At the r2SCAN meta-GGA level, BaIn₃Ga (space group I4mm, no. 107) shows a ⟨V_Bader⟩(Ba) of 29.2 Å3, a ⟨V_Bader⟩(In) of 28.8 Å3 and a ⟨V_Bader⟩(Ga) of 24.9 Å3.
According to r2SCAN meta-GGA, Bi₄TaO₈Cl (space group P4/mmm, no. 123) has a ⟨V_Bader⟩(Bi) of 18.7 Å3, a ⟨V_Bader⟩(Ta) of 8.6 Å3, a ⟨V_Bader⟩(O) of 12.5 Å3 and a ⟨V_Bader⟩(Cl) of 28.5 Å3.
At the r2SCAN+U level, Co₂O₃ (space group Pbca, no. 61) shows a ⟨V_Bader⟩(Co) of 7.2 Å3 and a ⟨V_Bader⟩(O) of 9.1 Å3.
At the r2SCAN meta-GGA level, Y₁₂Cu₅In (space group Immm, no. 71) shows a ⟨V_Bader⟩(Y) of 22.5 Å3, a ⟨V_Bader⟩(Cu) of 29.9 Å3 and a ⟨V_Bader⟩(In) of 48.3 Å3.
At the r2SCAN meta-GGA level, double perovskite Nd₂MgIrO₆ shows a ⟨V_Bader⟩(Nd) of 15.8 Å3, a ⟨V_Bader⟩(Mg) of 4.4 Å3, a ⟨V_Bader⟩(Ir) of 11.9 Å3 and a ⟨V_Bader⟩(O) of 12.3 Å3.
At the r2SCAN+U+rVV10 level, C₄H₈MnN₂O₆ (space group C2/c, no. 15) shows a ⟨V_Bader⟩(N) of 17.5 Å3, a ⟨V_Bader⟩(H) of 4.3 Å3, a ⟨V_Bader⟩(Mn) of 10.1 Å3, a ⟨V_Bader⟩(C) of 6.1 Å3 and a ⟨V_Bader⟩(O) of 16.4 Å3.
At the r2SCAN+rVV10 level, K₄CeY₃S₈ (space group R3̄m, no. 166) shows a ⟨V_Bader⟩(K) of 20.8 Å3, a ⟨V_Bader⟩(Ce) of 20.1 Å3, a ⟨V_Bader⟩(Y) of 14.7 Å3 and a ⟨V_Bader⟩(S) of 33.8 Å3.
According to r2SCAN meta-GGA, Sr₂AgAl₄Ge₃ (space group P4̄m2, no. 115) has a ⟨V_Bader⟩(Sr) of 19.5 Å3, a ⟨V_Bader⟩(Ag) of 28.1 Å3, a ⟨V_Bader⟩(Al) of 12.7 Å3 and a ⟨V_Bader⟩(Ge) of 32.8 Å3.
According to r2SCAN+U+rVV10, CoGaBrCl₄ (space group P1̄, no. 2) has a ⟨V_Bader⟩(Co) of 13.0 Å3, a ⟨V_Bader⟩(Ga) of 11.1 Å3, a ⟨V_Bader⟩(Br) of 33.9 Å3 and a ⟨V_Bader⟩(Cl) of 31.5 Å3.
According to r2SCAN meta-GGA, La₂AuSn (space group Amm2, no. 38) has a ⟨V_Bader⟩(La) of 25.3 Å3, a ⟨V_Bader⟩(Au) of 34.7 Å3 and a ⟨V_Bader⟩(Sn) of 36.3 Å3.
According to r2SCAN meta-GGA, Ca₃PdAl₃Ge₂ (space group P6̄2m, no. 189) has a ⟨V_Bader⟩(Ca) of 13.5 Å3, a ⟨V_Bader⟩(Pd) of 31.9 Å3, a ⟨V_Bader⟩(Al) of 14.8 Å3 and a ⟨V_Bader⟩(Ge) of 33.4 Å3.
At the r2SCAN meta-GGA level, La2YPd4Sn3 (space group P-4m2) shows a ⟨V_Bader⟩(La) of 24.4 Å3, a ⟨V_Bader⟩(Y) of 16.7 Å3, a ⟨V_Bader⟩(Pd) of 24.3 Å3 and a ⟨V_Bader⟩(Sn) of 24.4 Å3.